Relaxed structures from a DFT study of the etch step (*O)3Si(NH2) + HF(g) + NH3(g) → (*O)3SiF + NH3(g) + NH3(g) (HF replacing NH2, with NH3 as the proton's relay) on α-cristobalite SiO2(101) with 4.9 NH2 per nm²

They can include metastable forms, forms that only their symmetry keeps from distorting, and reference structures, such as a clean host or a free molecule. Many lattices were held, and may come from another functional. Learned potentials proposed many of the starting structures, and made any amorphous part.

A slab (1 F, 28 H, 9 N, 56 O and 32 Si atoms), relaxed in r2SCAN+rVV10 with the first 40 atoms held:
126
Lattice="12.8567 0 0 -2.0524 12.6918 0 0 0 25" pbc="T T F"
H 7.08 2.814 6
H 3.353 5.987 6
H -0.375 9.16 6
H 8.755 12.333 6
H 1.73 0.184 6.474
H 10.859 3.357 6.474
H 7.132 6.53 6.474
H 3.405 9.703 6.474
O 5.86 1.102 7.332
O 2.133 4.275 7.332
O 11.262 7.448 7.332
O 7.535 10.621 7.332
Si 6.589 2.542 7.355
Si 2.862 5.715 7.355
Si -0.866 8.888 7.355
Si 8.264 12.061 7.355
Si 2.254 0.295 7.843
O 9.267 0.518 7.774
Si 11.383 3.467 7.843
O 5.539 3.691 7.774
Si 7.656 6.64 7.843
O 1.812 6.864 7.774
Si 3.929 9.813 7.843
O 10.941 10.037 7.774
O 0 2.816 7.898
O 9.129 5.989 7.898
O 5.402 9.162 7.898
O 1.675 12.335 7.898
Si 5.232 0.017 8.345
O 2.383 1.84 8.29
Si 1.505 3.19 8.345
O 11.512 5.013 8.29
Si 10.634 6.363 8.345
O 7.785 8.186 8.29
Si 6.907 9.536 8.345
O 4.058 11.358 8.29
O 7.806 2.577 8.414
O 4.078 5.75 8.414
O 0.351 8.923 8.414
O 9.481 12.096 8.414
Si 9.108 1.722 8.842
Si 1.647 8.064 8.85
Si 10.775 11.238 8.847
O 10.409 2.679 8.866
Si 5.377 4.893 8.853
O 6.682 5.847 8.868
O 2.954 9.017 8.87
O -0.772 12.188 8.87
O 1.539 3.846 9.811
O 10.681 7.001 9.823
O 6.949 10.163 9.831
O 5.257 0.613 9.859
O 8.925 1.134 10.328
O 1.425 7.484 10.343
O 10.531 10.664 10.337
O 5.186 4.324 10.356
O 0.266 2.112 11.312
Si 0.976 3.565 11.289
O 9.326 5.332 11.327
Si 10.104 6.746 11.302
O 5.607 8.466 11.311
Si 6.376 9.89 11.309
Si 4.721 0.348 11.364
O 1.895 11.62 11.379
O -0.095 4.708 11.674
O 9.076 7.933 11.667
O 5.345 11.059 11.713
Si 9.525 1.314 11.819
O 3.674 1.515 11.782
Si 2.029 7.606 11.838
O -0.226 10.119 11.821
Si -1.692 10.792 11.818
O 11 0.66 11.925
O 7.26 3.825 11.944
Si 5.787 4.472 11.853
O 3.513 6.974 11.883
O 9.655 2.867 12.245
O 2.216 3.635 12.318
O 5.894 6.021 12.321
O 2.131 9.145 12.333
O -1.551 12.336 12.288
Si 12.52 1.033 12.359
Si 8.78 4.222 12.371
O 11.318 6.768 12.368
Si 5.014 7.379 12.353
O 7.576 9.919 12.393
Si 1.257 10.51 12.366
O 5.921 0.373 12.453
O 8.521 0.551 12.814
Si 3.482 2.751 12.814
Si -0.262 5.865 12.803
Si 8.888 9.065 12.814
Si 5.208 12.225 12.837
O 4.803 3.683 12.872
O 1.073 6.787 12.859
O 10.204 10.011 12.867
N -0.128 1.686 13.927
N 8.982 4.836 13.95
N 5.123 8.039 13.931
H -0.333 2.677 14.047
N 1.271 11.118 13.956
H 8.749 5.813 14.109
H 4.6 8.897 14.086
H 0.915 12.057 14.093
N -0.52 5.151 14.33
N 8.637 8.357 14.342
N 3.161 2.171 14.401
N 5.117 11.485 14.374
H 2.172 1.932 14.499
H 5.784 10.722 14.453
H 11.356 5.005 14.556
H 7.673 8.295 14.649
H 12.322 1.169 14.696
H 8.643 4.266 14.715
H 4.931 7.401 14.693
H 0.934 10.514 14.693
H 3.385 2.853 15.118
H -0.02 5.529 15.121
H 9.255 8.591 15.104
H 5.313 12.139 15.134
H 4.352 0.874 15.433
H 3.027 12.101 15.459
N 4.96 0.268 15.996
H 6.295 0.829 16.194
F 7.278 1.116 16.248
H 4.473 0.038 16.855

A slab (1 F, 28 H, 9 N, 56 O and 32 Si atoms), relaxed in r2SCAN+rVV10 with the first 40 atoms held:
126
Lattice="12.8567 0 0 -2.0524 12.6918 0 0 0 25" pbc="T T F"
H 7.08 2.814 6
H 3.353 5.987 6
H -0.375 9.16 6
H 8.755 12.333 6
H 1.73 0.184 6.474
H 10.859 3.357 6.474
H 7.132 6.53 6.474
H 3.405 9.703 6.474
O 5.86 1.102 7.332
O 2.133 4.275 7.332
O 11.262 7.448 7.332
O 7.535 10.621 7.332
Si 6.589 2.542 7.355
Si 2.862 5.715 7.355
Si -0.866 8.888 7.355
Si 8.264 12.061 7.355
Si 2.254 0.295 7.843
O 9.267 0.518 7.774
Si 11.383 3.467 7.843
O 5.539 3.691 7.774
Si 7.656 6.64 7.843
O 1.812 6.864 7.774
Si 3.929 9.813 7.843
O 10.941 10.037 7.774
O 0 2.816 7.898
O 9.129 5.989 7.898
O 5.402 9.162 7.898
O 1.675 12.335 7.898
Si 5.232 0.017 8.345
O 2.383 1.84 8.29
Si 1.505 3.19 8.345
O 11.512 5.013 8.29
Si 10.634 6.363 8.345
O 7.785 8.186 8.29
Si 6.907 9.536 8.345
O 4.058 11.358 8.29
O 7.806 2.577 8.414
O 4.078 5.75 8.414
O 0.351 8.923 8.414
O 9.481 12.096 8.414
Si 9.107 1.719 8.848
Si 5.378 4.892 8.848
Si 1.648 8.064 8.848
Si 10.773 11.239 8.843
O 10.409 2.678 8.864
O 6.681 5.847 8.868
O 2.951 9.019 8.871
O -0.773 12.188 8.87
O 1.543 3.875 9.797
O 10.699 7.007 9.819
O 6.917 10.177 9.826
O 5.253 0.601 9.864
O 8.934 1.13 10.331
O 5.198 4.297 10.344
O 1.436 7.476 10.342
O 10.53 10.658 10.331
O 0.49 2.04 11.327
Si 1.071 3.545 11.292
O 9.454 5.24 11.298
Si 10.161 6.691 11.301
Si 6.368 9.975 11.337
Si 4.804 0.308 11.393
O 5.604 8.53 11.366
O 1.928 11.598 11.415
O -0.056 4.607 11.746
O 9.093 7.823 11.712
O -0.19 10.064 11.745
O 11.146 0.678 11.754
Si 9.619 1.228 11.794
Si 5.866 4.466 11.81
O 3.565 6.944 11.835
Si 2.079 7.563 11.821
Si -1.664 10.729 11.796
O 5.402 11.144 11.809
O 3.752 1.478 11.853
O 7.333 3.811 11.867
O 5.975 6.025 12.233
Si 12.626 0.983 12.317
O 9.695 2.78 12.278
O 2.354 3.693 12.257
Si 8.853 4.153 12.338
O 11.397 6.731 12.344
Si 5.061 7.362 12.326
O 2.17 9.1 12.344
O 7.647 9.898 12.342
Si 1.277 10.447 12.324
O -1.485 12.256 12.329
O 5.988 0.321 12.464
O 8.8 0.338 12.816
Si 3.58 2.78 12.788
Si -0.205 5.821 12.817
O 1.143 6.724 12.85
Si 8.909 9.014 12.799
O 10.264 9.917 12.846
O 4.913 3.687 12.875
Si 5.302 12.293 13.101
N -0.096 1.63 13.903
N 9.022 4.804 13.912
H -0.325 2.617 14.011
N 5.141 7.866 13.965
N 1.14 10.995 13.968
H 8.782 5.782 14.053
H 5.696 10.21 14.116
H 0.364 11.648 14.064
H 4.546 8.645 14.226
N 5.208 11.068 14.337
H 2.196 1.981 14.432
N 3.172 2.298 14.412
N -0.471 5.159 14.369
N 8.645 8.348 14.351
F 7.15 0.775 14.479
H 12.297 1.112 14.639
H 11.402 4.989 14.569
H 5.047 7.126 14.649
H 7.672 8.267 14.624
H 0.965 10.224 14.605
H 8.665 4.245 14.676
H 2.415 12.095 14.849
H 5.811 0.473 15.037
H 3.219 3.097 15.039
H 4.187 1.049 15.093
H 9.21 8.672 15.121
H -0.029 5.613 15.155
H 5.503 11.381 15.252
N 4.82 0.241 15.36
H 4.8 0.07 16.359

A slab (1 F, 28 H, 9 N, 56 O and 32 Si atoms), relaxed in r2SCAN+rVV10 with the first 40 atoms held:
126
Lattice="12.8567 0 0 -2.0524 12.6918 0 0 0 25" pbc="T T F"
H 7.08 2.814 6
H 3.353 5.987 6
H -0.375 9.16 6
H 8.755 12.333 6
H 1.73 0.184 6.474
H 10.859 3.357 6.474
H 7.132 6.53 6.474
H 3.405 9.703 6.474
O 5.86 1.102 7.332
O 2.133 4.275 7.332
O 11.262 7.448 7.332
O 7.535 10.621 7.332
Si 6.589 2.542 7.355
Si 2.862 5.715 7.355
Si -0.866 8.888 7.355
Si 8.264 12.061 7.355
Si 2.254 0.295 7.843
O 9.267 0.518 7.774
Si 11.383 3.467 7.843
O 5.539 3.691 7.774
Si 7.656 6.64 7.843
O 1.812 6.864 7.774
Si 3.929 9.813 7.843
O 10.941 10.037 7.774
O 0 2.816 7.898
O 9.129 5.989 7.898
O 5.402 9.162 7.898
O 1.675 12.335 7.898
Si 5.232 0.017 8.345
O 2.383 1.84 8.29
Si 1.505 3.19 8.345
O 11.512 5.013 8.29
Si 10.634 6.363 8.345
O 7.785 8.186 8.29
Si 6.907 9.536 8.345
O 4.058 11.358 8.29
O 7.806 2.577 8.414
O 4.078 5.75 8.414
O 0.351 8.923 8.414
O 9.481 12.096 8.414
Si 9.106 1.719 8.845
Si 5.376 4.891 8.842
Si 10.77 11.242 8.832
O 10.409 2.679 8.864
O 6.682 5.843 8.868
Si 1.653 8.063 8.855
O 2.951 9.025 8.871
O -0.772 12.184 8.873
O 1.581 3.855 9.811
O 10.671 6.991 9.834
O 6.919 10.194 9.823
O 5.263 0.588 9.861
O 8.931 1.129 10.328
O 5.165 4.275 10.32
O 10.48 10.644 10.302
O 1.5 7.472 10.36
O 0.59 1.987 11.329
Si 1.152 3.499 11.317
O 9.536 5.13 11.295
Si 10.19 6.603 11.322
O 5.723 8.465 11.324
Si 6.394 9.955 11.343
Si 4.832 0.298 11.392
O 1.952 11.589 11.456
O 11.207 0.685 11.649
O -0.191 10.039 11.599
O 7.354 3.763 11.729
Si -1.668 10.687 11.739
Si 9.664 1.16 11.769
O 3.787 1.471 11.832
Si 5.89 4.434 11.756
O 0.007 4.539 11.787
O 9.096 7.671 11.841
Si 2.105 7.569 11.859
O 5.38 11.061 11.866
O 3.605 6.992 11.963
O 6.029 5.994 12.152
Si 12.665 0.947 12.285
O 9.677 2.686 12.34
O 2.411 3.642 12.316
Si 8.843 4.063 12.301
O 11.445 6.665 12.339
Si 5.145 7.35 12.327
O 7.704 9.89 12.323
Si 1.22 10.437 12.292
O -1.483 12.198 12.311
O 6.041 0.316 12.428
O 2.122 9.103 12.392
O 8.929 0.148 12.744
Si 3.663 2.737 12.825
Si -0.156 5.77 12.832
Si 8.924 8.966 12.794
O 10.302 9.84 12.793
O 4.984 3.667 12.861
O 1.178 6.688 12.86
Si 5.348 12.31 13.101
N -0.114 1.569 13.88
N 8.88 4.726 13.888
N 5.249 7.925 13.941
N 0.888 10.976 13.919
H 0.157 11.687 13.9
H -0.281 2.567 13.99
H 8.337 5.578 13.997
H 5.111 10.138 14.158
F 7.317 0.811 14.35
H 6.204 7.963 14.295
N 3.415 2.188 14.44
N -0.441 5.15 14.397
N 8.566 8.382 14.374
N 5.104 11.127 14.402
H 0.535 10.209 14.485
H 12.215 1.074 14.589
H 2.464 1.856 14.59
H 8.595 4.071 14.608
H 11.439 5.005 14.635
H 4.663 7.453 14.618
H 9.239 7.724 14.75
H 2.082 11.823 14.898
H 4.934 0.602 14.962
H 3.801 11.805 15.029
H 3.605 2.903 15.133
H 8.388 9.095 15.071
H 0.068 5.538 15.176
H 5.727 11.296 15.184
N 2.885 12.34 15.341
H 2.791 12.381 16.349

A slab (1 F, 28 H, 9 N, 56 O and 32 Si atoms), relaxed in r2SCAN+rVV10 with the first 40 atoms held:
126
Lattice="12.8567 0 0 -2.0524 12.6918 0 0 0 25" pbc="T T F"
H 7.08 2.814 6
H 3.353 5.987 6
H -0.375 9.16 6
H 8.755 12.333 6
H 1.73 0.184 6.474
H 10.859 3.357 6.474
H 7.132 6.53 6.474
H 3.405 9.703 6.474
O 5.86 1.102 7.332
O 2.133 4.275 7.332
O 11.262 7.448 7.332
O 7.535 10.621 7.332
Si 6.589 2.542 7.355
Si 2.862 5.715 7.355
Si -0.866 8.888 7.355
Si 8.264 12.061 7.355
Si 2.254 0.295 7.843
O 9.267 0.518 7.774
Si 11.383 3.467 7.843
O 5.539 3.691 7.774
Si 7.656 6.64 7.843
O 1.812 6.864 7.774
Si 3.929 9.813 7.843
O 10.941 10.037 7.774
O 0 2.816 7.898
O 9.129 5.989 7.898
O 5.402 9.162 7.898
O 1.675 12.335 7.898
Si 5.232 0.017 8.345
O 2.383 1.84 8.29
Si 1.505 3.19 8.345
O 11.512 5.013 8.29
Si 10.634 6.363 8.345
O 7.785 8.186 8.29
Si 6.907 9.536 8.345
O 4.058 11.358 8.29
O 7.806 2.577 8.414
O 4.078 5.75 8.414
O 0.351 8.923 8.414
O 9.481 12.096 8.414
Si 9.103 1.719 8.846
Si 5.373 4.889 8.841
Si 10.776 11.241 8.842
O 10.408 2.676 8.866
O 6.68 5.843 8.869
Si 1.652 8.066 8.854
O 2.956 9.019 8.869
O -0.773 12.19 8.87
O 5.29 0.625 9.835
O 1.57 3.845 9.818
O 10.664 6.983 9.837
O 6.913 10.178 9.838
O 8.903 1.133 10.33
O 5.14 4.273 10.315
O 10.542 10.654 10.327
O 1.473 7.496 10.361
Si 4.723 0.328 11.313
O 0.337 2.088 11.293
Si 1.038 3.542 11.305
O 9.388 5.215 11.308
Si 10.112 6.658 11.313
O 5.639 8.478 11.325
Si 6.333 9.957 11.336
O 1.847 11.621 11.295
O 3.709 1.539 11.678
O -0.034 4.681 11.712
O 9.051 7.798 11.75
O 11.072 0.64 11.787
Si 9.561 1.205 11.803
O 7.264 3.759 11.811
Si 5.793 4.42 11.783
Si -1.698 10.775 11.811
O 5.327 11.098 11.823
Si 2.041 7.645 11.869
O -0.24 10.083 11.857
O 3.523 7.013 12.005
O 5.934 5.987 12.172
Si 12.555 1.015 12.319
O 9.625 2.751 12.316
Si 8.762 4.114 12.321
Si 5.069 7.353 12.329
Si 1.242 10.55 12.34
O -1.53 12.308 12.302
O 5.882 0.286 12.414
O 2.247 3.586 12.373
O 11.32 6.703 12.384
O 2.125 9.187 12.353
O 7.575 9.905 12.403
O 8.715 0.292 12.8
Si 3.535 2.694 12.802
Si -0.229 5.849 12.822
Si 8.866 9.022 12.789
O 10.172 9.985 12.825
O 4.85 3.649 12.85
O 1.072 6.813 12.87
Si 5.184 12.314 13.055
N -0.182 1.676 13.889
N 8.833 4.763 13.914
N 5.214 7.947 13.942
N 1.247 11.258 13.904
H 1.079 12.264 13.923
H -0.402 2.662 14.006
H 5.032 9.956 14.012
H 8.254 5.586 14.052
N 3.257 2.007 14.334
H 6.178 7.928 14.278
N 8.578 8.319 14.338
N 5.213 10.919 14.336
F 7.029 0.581 14.446
N -0.494 5.173 14.364
H 8.607 4.092 14.64
H 11.393 5.077 14.644
H 4.628 7.472 14.619
H 9.253 7.601 14.583
H 0.623 10.818 14.571
H 12.279 1.147 14.655
H 2.301 2.01 14.67
H 6.168 10.916 14.694
H 3.933 2.121 15.072
H 0.09 5.455 15.136
H 8.533 8.969 15.115
H 4.594 11.13 15.152
H 2.562 11.698 15.579
H 5.709 0.085 16.129
N 3.304 11.834 16.266
H 2.906 11.761 17.194

A slab (1 F, 28 H, 9 N, 56 O and 32 Si atoms), relaxed in r2SCAN+rVV10 with the first 40 atoms held:
126
Lattice="12.8567 0 0 -2.0524 12.6918 0 0 0 25" pbc="T T F"
H 7.08 2.814 6
H 3.353 5.987 6
H -0.375 9.16 6
H 8.755 12.333 6
H 1.73 0.184 6.474
H 10.859 3.357 6.474
H 7.132 6.53 6.474
H 3.405 9.703 6.474
O 5.86 1.102 7.332
O 2.133 4.275 7.332
O 11.262 7.448 7.332
O 7.535 10.621 7.332
Si 6.589 2.542 7.355
Si 2.862 5.715 7.355
Si -0.866 8.888 7.355
Si 8.264 12.061 7.355
Si 2.254 0.295 7.843
O 9.267 0.518 7.774
Si 11.383 3.467 7.843
O 5.539 3.691 7.774
Si 7.656 6.64 7.843
O 1.812 6.864 7.774
Si 3.929 9.813 7.843
O 10.941 10.037 7.774
O 0 2.816 7.898
O 9.129 5.989 7.898
O 5.402 9.162 7.898
O 1.675 12.335 7.898
Si 5.232 0.017 8.345
O 2.383 1.84 8.29
Si 1.505 3.19 8.345
O 11.512 5.013 8.29
Si 10.634 6.363 8.345
O 7.785 8.186 8.29
Si 6.907 9.536 8.345
O 4.058 11.358 8.29
O 7.806 2.577 8.414
O 4.078 5.75 8.414
O 0.351 8.923 8.414
O 9.481 12.096 8.414
Si 5.375 4.889 8.847
Si 10.78 11.241 8.844
Si 9.102 1.716 8.857
O 10.407 2.674 8.866
O 6.679 5.848 8.868
Si 1.651 8.065 8.854
O 2.956 9.019 8.869
O -0.772 12.193 8.87
O 5.253 0.69 9.793
O 1.577 3.823 9.825
O 10.705 7.013 9.819
O 6.849 10.192 9.834
O 5.174 4.287 10.335
O 10.573 10.661 10.339
O 8.921 1.136 10.358
O 1.472 7.492 10.359
Si 4.896 0.37 11.327
O 0.296 2.068 11.289
Si 1.045 3.501 11.308
O 9.395 5.275 11.258
Si 10.165 6.692 11.298
O 5.707 8.448 11.402
Si 6.401 9.908 11.361
O 2.162 11.588 11.405
O -0.007 4.652 11.721
O 9.117 7.829 11.746
Si 9.552 1.299 11.841
O 3.787 1.459 11.786
O 7.308 3.768 11.84
Si 5.824 4.403 11.809
O -0.101 10.207 11.768
Si -1.603 10.791 11.799
O 11.024 0.63 11.886
O 3.583 6.989 11.907
Si 2.091 7.607 11.851
O 5.383 10.985 12.002
O 6.236 0.487 12.173
Si 12.533 1.014 12.35
O 9.718 2.857 12.259
Si 8.807 4.188 12.299
O 5.961 5.951 12.263
O 7.748 9.96 12.274
O -1.543 12.317 12.327
O 2.267 3.508 12.362
O 11.383 6.701 12.358
Si 5.101 7.318 12.386
O 2.173 9.136 12.373
Si 1.377 10.553 12.356
Si 3.565 2.661 12.846
Si -0.184 5.832 12.818
Si 8.988 9.058 12.79
O 10.362 9.913 12.834
O 4.878 3.621 12.866
O 1.143 6.759 12.862
O 8.63 0.586 12.952
Si 5.282 12.276 13.045
N -0.162 1.701 13.906
N 8.929 4.86 13.875
N 1.332 11.192 13.942
H -0.38 2.688 14.018
H 8.516 5.78 13.986
N 5.293 7.813 14.012
H 7.168 10.747 14.013
H 1.398 12.204 14.037
N 3.279 2.049 14.405
N -0.475 5.171 14.362
H 4.753 8.602 14.373
N 8.596 8.616 14.385
N 6.343 11.199 14.401
F 4.339 12.411 14.383
H 7.667 8.234 14.539
H 0.595 10.857 14.549
H 8.625 4.267 14.637
H 11.408 5.105 14.635
H 12.336 1.18 14.694
H 2.318 2 14.716
H 5.216 7.054 14.679
H 5.737 10.488 14.819
H 9.287 8.208 14.995
H 3.017 10.335 14.983
H 0.121 5.416 15.137
H 6.634 11.825 15.144
H 3.933 2.199 15.155
N 3.71 9.926 15.619
H 3.237 9.179 16.119
H 3.896 10.654 16.302

A slab (1 F, 28 H, 9 N, 56 O and 32 Si atoms), relaxed in r2SCAN+rVV10 with the first 40 atoms held:
126
Lattice="12.8567 0 0 -2.0524 12.6918 0 0 0 25" pbc="T T F"
H 7.08 2.814 6
H 3.353 5.987 6
H -0.375 9.16 6
H 8.755 12.333 6
H 1.73 0.184 6.474
H 10.859 3.357 6.474
H 7.132 6.53 6.474
H 3.405 9.703 6.474
O 5.86 1.102 7.332
O 2.133 4.275 7.332
O 11.262 7.448 7.332
O 7.535 10.621 7.332
Si 6.589 2.542 7.355
Si 2.862 5.715 7.355
Si -0.866 8.888 7.355
Si 8.264 12.061 7.355
Si 2.254 0.295 7.843
O 9.267 0.518 7.774
Si 11.383 3.467 7.843
O 5.539 3.691 7.774
Si 7.656 6.64 7.843
O 1.812 6.864 7.774
Si 3.929 9.813 7.843
O 10.941 10.037 7.774
O 0 2.816 7.898
O 9.129 5.989 7.898
O 5.402 9.162 7.898
O 1.675 12.335 7.898
Si 5.232 0.017 8.345
O 2.383 1.84 8.29
Si 1.505 3.19 8.345
O 11.512 5.013 8.29
Si 10.634 6.363 8.345
O 7.785 8.186 8.29
Si 6.907 9.536 8.345
O 4.058 11.358 8.29
O 7.806 2.577 8.414
O 4.078 5.75 8.414
O 0.351 8.923 8.414
O 9.481 12.096 8.414
Si 9.106 1.723 8.845
Si 5.375 4.89 8.849
Si 10.777 11.238 8.85
O 10.41 2.676 8.867
O 6.68 5.846 8.867
Si 1.65 8.065 8.855
O 2.954 9.022 8.867
O -0.771 12.187 8.869
O 5.279 0.647 9.831
O 1.549 3.841 9.816
O 10.683 7.006 9.821
O 6.906 10.158 9.837
O 8.916 1.155 10.346
O 5.174 4.283 10.334
O 10.543 10.669 10.345
O 1.458 7.505 10.359
Si 4.68 0.426 11.307
O 0.21 2.168 11.315
Si 0.96 3.601 11.294
O 9.271 5.374 11.307
Si 10.079 6.774 11.293
Si 6.354 9.927 11.333
O 5.563 8.526 11.413
O 1.895 11.68 11.36
O 3.645 1.612 11.648
O -0.077 4.788 11.642
O 9.071 7.987 11.634
O 5.342 11.133 11.722
Si 9.522 1.366 11.831
Si 5.763 4.459 11.83
Si -1.708 10.841 11.834
O 7.236 3.806 11.946
Si 2.026 7.672 11.869
O -0.239 10.178 11.894
O 10.978 0.696 11.965
O 3.502 7.036 11.989
O 5.894 6.018 12.223
O 9.637 2.919 12.257
O 2.117 9.225 12.322
O -1.585 12.387 12.28
O 5.889 0.485 12.393
Si 12.504 1.094 12.391
O 2.168 3.64 12.366
Si 8.741 4.267 12.361
O 11.271 6.778 12.383
Si 5.03 7.376 12.429
O 7.582 9.989 12.379
Si 1.254 10.596 12.379
Si 3.454 2.752 12.798
Si -0.274 5.915 12.798
Si 8.869 9.097 12.799
Si 5.164 12.348 12.759
O 8.513 0.605 12.853
O 4.777 3.691 12.865
O 1.029 6.876 12.87
O 10.181 10.057 12.883
N 8.924 4.921 13.925
N 1.304 11.266 13.948
N -0.141 1.728 13.954
N 5.283 7.838 14.045
H 1.324 12.28 14.033
H -0.305 2.725 14.079
H 8.733 5.913 14.053
F 4.986 11.772 14.226
N 3.188 2.01 14.307
N -0.52 5.182 14.314
N 8.59 8.358 14.307
H 9.306 11.504 14.415
H 2.206 1.868 14.537
H 4.688 8.555 14.486
H 11.368 5.057 14.588
H 7.61 8.302 14.574
H 0.661 10.894 14.635
H 7.967 12.391 14.618
H 12.237 1.192 14.678
H 8.574 4.394 14.713
H 5.325 7.047 14.678
H 2.95 10.27 15.041
H 3.712 2.325 15.109
H 0.06 5.449 15.094
H 9.184 8.577 15.092
N 8.857 12.159 15.052
N 3.554 9.711 15.647
H 8.636 11.63 15.89
H 4.17 10.369 16.113
H 2.96 9.298 16.358

A slab (1 F, 28 H, 9 N, 56 O and 32 Si atoms), relaxed in r2SCAN+rVV10 with the first 40 atoms held:
126
Lattice="12.8567 0 0 -2.0524 12.6918 0 0 0 25" pbc="T T F"
H 7.08 2.814 6
H 3.353 5.987 6
H -0.375 9.16 6
H 8.755 12.333 6
H 1.73 0.184 6.474
H 10.859 3.357 6.474
H 7.132 6.53 6.474
H 3.405 9.703 6.474
O 5.86 1.102 7.332
O 2.133 4.275 7.332
O 11.262 7.448 7.332
O 7.535 10.621 7.332
Si 6.589 2.542 7.355
Si 2.862 5.715 7.355
Si -0.866 8.888 7.355
Si 8.264 12.061 7.355
Si 2.254 0.295 7.843
O 9.267 0.518 7.774
Si 11.383 3.467 7.843
O 5.539 3.691 7.774
Si 7.656 6.64 7.843
O 1.812 6.864 7.774
Si 3.929 9.813 7.843
O 10.941 10.037 7.774
O 0 2.816 7.898
O 9.129 5.989 7.898
O 5.402 9.162 7.898
O 1.675 12.335 7.898
Si 5.232 0.017 8.345
O 2.383 1.84 8.29
Si 1.505 3.19 8.345
O 11.512 5.013 8.29
Si 10.634 6.363 8.345
O 7.785 8.186 8.29
Si 6.907 9.536 8.345
O 4.058 11.358 8.29
O 7.806 2.577 8.414
O 4.078 5.75 8.414
O 0.351 8.923 8.414
O 9.481 12.096 8.414
Si 9.105 1.72 8.849
Si 1.648 8.066 8.85
O 10.41 2.673 8.867
Si 5.378 4.892 8.853
O 6.679 5.85 8.868
O 2.955 9.018 8.869
Si 10.78 11.239 8.853
O -0.772 12.192 8.867
O 5.263 0.655 9.824
O 1.542 3.836 9.818
O 10.665 7.004 9.822
O 6.926 10.168 9.832
O 8.905 1.142 10.343
O 1.429 7.5 10.347
O 5.192 4.318 10.357
O 10.583 10.674 10.354
Si 4.663 0.423 11.297
O 0.193 2.172 11.333
Si 0.944 3.604 11.292
O 9.245 5.366 11.303
Si 10.054 6.768 11.294
O 5.552 8.515 11.34
Si 6.339 9.931 11.311
O 1.859 11.684 11.342
O 3.623 1.61 11.64
O -0.092 4.793 11.63
O 9.047 7.983 11.639
O 5.313 11.123 11.69
Si 9.489 1.334 11.841
Si 5.756 4.483 11.866
O 3.474 7.005 11.947
Si 2 7.657 11.851
Si -1.706 10.847 11.861
O 10.957 0.677 11.964
O 7.226 3.843 12.033
O -0.232 10.2 11.986
O 9.609 2.889 12.255
O 5.845 6.037 12.31
O 2.13 9.207 12.304
O -1.589 12.4 12.301
O 5.87 0.479 12.373
Si 12.471 1.088 12.39
O 2.16 3.655 12.357
Si 8.766 4.267 12.4
O 11.257 6.783 12.372
Si 4.987 7.406 12.375
O 7.535 9.96 12.396
Si 1.29 10.592 12.395
O 8.486 0.554 12.848
Si 3.433 2.748 12.785
Si -0.298 5.912 12.794
Si 8.853 9.1 12.803
Si 5.121 12.302 12.792
O 4.765 3.678 12.878
O 1.011 6.874 12.867
O 10.156 10.063 12.872
N 9.041 4.901 13.94
N -0.189 1.75 13.951
N 5.161 8.045 13.955
N 1.517 11.241 13.961
H -0.36 2.751 14.052
H 8.813 5.868 14.145
H 4.764 8.968 14.098
H 1.339 12.236 14.088
H 6.569 2.529 14.215
N 3.151 1.995 14.294
N -0.534 5.16 14.301
N 8.604 8.373 14.32
N 4.803 11.772 14.381
H 2.159 1.832 14.469
H 3.87 11.399 14.541
H 11.35 5.008 14.554
H 7.639 8.261 14.61
H 12.225 1.267 14.722
H 4.887 7.444 14.722
H 1.128 10.727 14.74
H 9.008 4.296 14.76
H 5.513 11.29 14.914
H 6.714 1.138 15.071
N 6.782 2.158 15.139
H 3.575 2.406 15.113
H 0.015 5.45 15.095
H 9.209 8.596 15.095
H 8.098 2.554 15.627
H 6.052 2.481 15.764
F 9.014 2.873 15.967
